Computed values

At the HSE06 level, Ca on In's site in bixbyite In2O3 [Ia-3] (charge 0, spin 1/2, on the In site with 6 O at a mean 2.18 Å, about C1 symmetry, nucleus: In with 5 O at 2.08 to 2.21 Å, 2.53 Å from the atom with the most spin) (remark: a lower, rearranged state exists; the isotropic part lacks core polarization) shows a ¹¹⁵In isotropic hyperfine constant of -229 MHz and an anisotropic ¹¹⁵In hyperfine interaction constant b (A∥ = a + 2b) of -2.95 MHz.

According to r2SCAN ΔSCF, substitutional Te paired with substitutional Sb (Te$_{\mathrm{Si}}$–Sb$_{\mathrm{Si}}$) in diamond cubic Si (charge +1, atom: Te with 6 Si at 2.54 to 3.20 Å and 1 Sb at 3.27 Å, part of the defect) (remark: such values missed their lab check, which had only other elements; one k-point can split like atoms by about 0.3 eV) has a ΔE$_{B}$(Te 3d) relative to Te_Si (q = +2) of -1.34 eV, an initial-state contribution to the Te 3d core-level shift relative to substitutional Te on the Si site in charge state +2 of -1.27 eV and a final-state contribution to the Te 3d core-level shift relative to Te on the Si site in charge state +2 of -0.07 eV.